DFT results

DFT-PBEsol run on Nb6Ag3Hg (Amm2) finished: volume = 17.5 Å³ per atom
DFT-r2SCAN run on Al3Mn2Si2 (Cm), neutral aluminum monovacancy (site 3 of 3), 35-atom simulation cell finished: mean outward shift of the defect site's first shell of neighbours = -0.081 Å, largest shift of a host atom = 0.575 Å
optB88-vdW run on Hf3Rh2Ta (P4/mmm) (remark: doubtful: it includes the strain energy of another functional's geometry) finished: formation energy = -0.60 eV per atom
r²SCAN+D3(BJ) run on Hf3TiSe8 (R-3m) finished: volume = 24.9 Å³ per atom
DFT-PBEsol run on (110) Pd2RhV2 surface (I4/mmm), 7.6-Å-thick slab finished: density of states within about 0.2 eV of the Fermi level = 1.220 states/eV per atom
DFT (LDA) run on (010) Cs4O4Ru surface (C2/m), 13.2-Å-thick slab finished: electron affinity = 2.42 eV
RS-DDH run on Ag3NO3Se (R3c), substitutional antimony impurity at the selenium site, sublattice concentration 1/4 (remark: doubtful) finished: net spin moment of the cell = 0.250 μB, largest spin moment on one atom = 0.081 μB
DFT-r2SCAN run on (100) Au2CaZn5 surface (Immm), 9.5-Å-thick slab finished: mean distance to the nearest neighbour = 2.626 Å, distance between the film's outermost nuclei = 7.607 Å, shortest distance between two atoms = 2.545 Å
HSE06+D3(BJ) run on SbSeCl (P21/m), sheet, 2 layers finished: electron effective mass = 0.26 electron masses
DFT-r2SCAN run on (010) MnNi5 surface (Cmmm), 15.7-Å-thick slab finished: theoretical band gap = 0.00 eV
DFT-r2SCAN run on (0001) Al4MnPt2 surface (R-3m), 13.5-Å-thick slab finished: density of states within about 0.2 eV of the Fermi level = 0.268 states/eV per atom, spin polarisation near the Fermi level = 39.15 %, largest spin moment on one atom = 3.638 μB
WC run on Bi3La7N2 (I4/mmm), neutral bismuth monovacancy (12-fold site), 24-atom cell, chemical potentials of the pure elements (remark: doubtful: it includes the strain energy of another functional's geometry) finished: formation energy = 4.23 eV
DFT-PBEsol run on C3NY8 (R-3m) finished: elastic constant C33 = 115.6 GPa, elastic constant C44 = 13.93 GPa, Poisson's ratio (Hill average) = 0.304
PET-MAD-S 1.6 (machine-learned potential) run on Br4F2Rb2Ta (C2/m) finished: formation energy = -2.19 eV per atom
HISS run on MgNiSc2 (P4/mmm) finished: density of states within about 0.4 eV of the Fermi level = 0.523 states/eV per atom
HSE06+D3(BJ) run on AgCN4H4 (P-1), neutral H vacancy (site 3 of 4), 40-atom cell (remark: doubtful: differences from other cells or methods may come from unequal k-meshes, smearings or other settings) finished: largest spin moment on one atom = 0.422 μB
DFT-HSE06 run on MnPt3Cu (Cmcm), (001) surface, 7.7 Å film (remark: not the ground state) finished: work function = 4.86 eV
DFT-HSE06 run on (100) Cu2InLu2 surface (P4/mbm), 10.9-Å-thick slab finished: density of states within about 0.2 eV of the Fermi level = 0.590 states/eV per atom
PET-OMat-S (machine-learned potential) run on PdW3 (Pm-3n) finished: volume = 15.9 Å³ per atom
SCAN+rVV10 run on Ca4AuAg2 (R-3m), Pt substituting for Ag, 1 in 8 finished: density of states within about 0.4 eV of the Fermi level = 0.634 states/eV per atom
DFT-HSE06 run on (110) lithium chloride surface (P4_2/mnm), 11.6-Å-thick slab finished: theoretical band gap = 5.04 eV; vs observed: bulk LiCl (NaCl structure, Fm-3m): band gap = 9.4 eV
DFT-HSE06 run on (11-20) AuBa4Rh2Zn surface (P-6m2), 9.0-Å-thick slab (remark: doubtful: it includes the strain energy of another functional's geometry) finished: surface energy = 0.43 J/m²
DFT-r2SCAN run on (11-20) BaPPd surface (P-6m2), 6.2-Å-thick slab finished: work function = 2.84 eV
DFT-PBEsol run on N4Ti3Zr (Pmmm), substitutional bismuth impurity at the titanium site (site 1 of 2), sublattice concentration 1/12 finished: substitution energy = 7.96 eV